r2SCAN+rVV10 run on C12H10Cu2N4O8 (space group P21/c) finished: electric field gradient V_zz at Cu = -13.4 ×10²¹ V/m², copper electric field gradient (EFG) asymmetry parameter = 0.47, unsigned quadrupole coupling constant (QCC) of Cu = 71.1 MHz, highest NQR transition frequency for Cu = 36.8 MHz
r²SCAN run on monoclinic Ag₄O₃ (space group C2/c) finished: shortest Ag–O bond length = 2.07 Å
r²SCAN run on orthorhombic Mg₂Au₃Al (space group Cmmm) finished: atomic volume = 17.0 Å3/atom
r²SCAN run on TiPd4Au (space group Cmme) finished: average Bader volume of Ti = 9.7 Å3, average Bader volume of Pd = 15.9 Å3, average Bader volume of Au = 18.3 Å3
r2SCAN+SOC run on CaGa2SiN4 (space group I-42m) finished: energy separation of the spin-split valence bands = 0.00 meV, magnitude of the conduction-band spin splitting = 0.00 meV
r2SCAN+rVV10 run on monoclinic Eu₃Al₂As₄ (space group C2/c) finished: europium 5d density of states at the Fermi energy per eV per europium atom = 0.038, europium 4f density of states at the Fermi energy per eV per europium atom = 0.083, aluminum 3p density of states at the Fermi energy per eV per aluminum atom = 0.007, arsenic 4s density of states at the Fermi energy per eV per arsenic atom = 0.001, arsenic 4p density of states at the Fermi energy per eV per arsenic atom = 0.010
r2SCAN+U run on monoclinic Sr₄Mn₂O₇ (space group P2₁/c) finished: shortest Mn–O bond length = 1.86 Å, shortest Sr–O bond length = 2.48 Å
r²SCAN run on orthorhombic HfSn₂ (space group Cmcm) finished: imaginary part of the dielectric constant due to interband transitions at 3 eV = 23, imaginary part of the dielectric constant due to interband transitions at 5 eV = 12
r²SCAN run on orthorhombic YbPdGa (space group Pnma) finished: imaginary part of the dielectric constant due to interband transitions at 0.5 eV = 93, imaginary part of the dielectric constant due to interband transitions at 0.75 eV = 77, imaginary part of the dielectric constant due to interband transitions at 1 eV = 41, imaginary part of the dielectric constant due to interband transitions at 1.25 eV = 27, imaginary part of the dielectric constant due to interband transitions at 1.5 eV = 21, imaginary part of the dielectric constant due to interband transitions at 2 eV = 14
r2SCAN+rVV10 run on triclinic C₁₁H₁₁NO₆ (space group P1̄) finished: electron band mass = 21.00 m_e
r²SCAN run on Zr4Bi3 (space group I-43d) finished: zirconium 4d occupation number per atom = 3.2, occupied Zr 4d band center relative to the Fermi level = -1.96 eV, bismuth 6s occupation number per atom = 1.6, occupied Bi 6s band center relative to the Fermi level = -11.78 eV, bismuth 6p occupation number per atom = 3.6, occupied Bi 6p band center relative to the Fermi level = -3.50 eV
r²SCAN run on orthorhombic TiFe₆Ga (space group Cmmm) finished: titanium 3d density of states at the Fermi energy per eV per titanium atom = 0.28, iron 3d density of states at the Fermi energy per eV per iron atom = 0.35, gallium 4s density of states at the Fermi energy per eV per gallium atom = 0.038, gallium 4p density of states at the Fermi energy per eV per gallium atom = 0.30